First-principles data

## bare a-HfO2, reaction Hf(MeCp)2Me(OMe) → Hf(MeCp)2(OMe)* + Me* (Hf(MeCp)2Me(OMe) = methoxo(methyl)bis(methylcyclopentadienyl)hafnium), 1.19 nm² cell
ωB97M-V//r²SCAN+rVV10 results
remark: not checked against measurements; one patch of a glass that a learned potential made
reaction energy (from the separated reactants to the adsorbed products): -3.12 eV

## clean (110) facet of W, reaction SiMe2(tBu)(NMe2) → SiMe2(tBu)* + NMe2* (SiMe2(tBu)(NMe2) = (tert-butyl)(dimethylamino)dimethylsilane), 1.13 nm² cell
RPBE//r²SCAN+rVV10 results
remark: not checked against measurements
reaction energy (from the separated reactants to the adsorbed products): 0.14 eV

## clean TiN(100) surface, reaction [C6H6N]* + GaCl3 → Cl* + [C6H6N]GaCl2 at a full inhibitor layer of aniline (bound by aniline → C6H6N* + ½ H2; 4.5 per nm²), 1.78 nm² cell
r²SCAN+rVV10 results
remark: not checked against measurements
reaction energy (from the separated reactants to the adsorbed products): 0.01 eV
reaction energy (from the separated reactants to the separated products): 0.56 eV

## amorphous MoO3 with 4.1 OH per nm² (a model of molybdenum's native oxide), reaction MoCl5 → MoCl4* + Cl* at a full inhibitor layer of (dimethylamino)trimethylsilane (bound by SiMe3(NMe2) + H* → SiC3H9* + C2H7N; 2.7 per nm²), 1.46 nm² cell
optB88-vdW//r²SCAN+rVV10 results
remark: not checked against measurements; a product has no bond to the surface, and might desorb; an electron may have moved between the precursor and the surface; its electronic state is in doubt; may be too low, as electrons probably enter the slab's coarsely sampled conduction band; one patch of a glass that a learned potential made
reaction energy (from the separated reactants to the adsorbed products): -1.02 eV

## methylated amorphous SiO2 (a model of SiOCH), with 2.8 Si-CH3 and 1.4 OH per nm², reaction AlH3(NMe3) → AlH3* + NMe3 (AlH3(NMe3) = trihydrido(trimethylamine)aluminium) at a full inhibitor layer of (dimethylamino)trimethylsilane (bound by SiMe3(NMe2) + H* → SiC3H9* + C2H7N; 0.7 per nm²), 1.45 nm² cell
HSE06-D3(BJ)//r²SCAN+rVV10 results
remark: not checked against measurements; one patch of a glass that a learned potential made; the slab may have a lower form
reaction energy (from the separated reactants to the adsorbed products): 0.16 eV
reaction energy (from the separated reactants to the separated products): 0.57 eV

## amorphous Al2O3 surface bearing 7.2 OH groups per nm², reaction [C2H3O2]* + MoO2(acac)2 → acac* + [C2H3O2]MoO2(acac)* (MoO2(acac)2 = bis(acetylacetonato)dioxomolybdenum) at a full inhibitor layer of acetic acid (bound by AcOH + OH* → C2H3O2* + H2O; 5.4 per nm²), 1.11 nm² cell
ωB97M-V//r²SCAN+rVV10 results
remark: not checked against measurements; one patch of a glass that a learned potential made; the reference layer relaxed to a lower form; the slab has a lower form
reaction energy (from the separated reactants to the adsorbed products): 0.20 eV

## Cl/Si(100)-(2×1) at one Cl per dimer atom, reaction Cl* + HfCp(NMe2)3 → NMe2* + Hf(C5H5)Cl(NMe2)2 (HfCp(NMe2)3 = (cyclopentadienyl)tris(dimethylamido)hafnium), 1.18 nm² cell
r²SCAN+rVV10 results
remark: not checked against measurements
reaction energy (from the separated reactants to the adsorbed products): -1.37 eV
reaction energy (from the separated reactants to the separated products): -0.90 eV
desorption energy of the gaseous product: 0.48 eV

## clean (111) facet of Cu, reaction CoCp(CO)2 → Co(C5H5)(CO)* + CO* (CoCp(CO)2 = dicarbonyl(cyclopentadienyl)cobalt), 0.88 nm² cell
optB88-vdW//r²SCAN+rVV10 results
remark: not checked against measurements; a structure isn't fully relaxed
reaction energy (from the separated reactants to the adsorbed products): -1.08 eV

## clean (0001) facet of Ru, reaction Co(iPr-amd)2 → C16H33CoN4* + H* (by C-H scission; Co(iPr-amd)2 = bis(N,N'-diisopropylacetamidinato)cobalt), 1.57 nm² cell
r²SCAN+rVV10 results
remark: not checked against measurements
reaction energy (from the separated reactants to the adsorbed products, with the surface annealed): -4.62 eV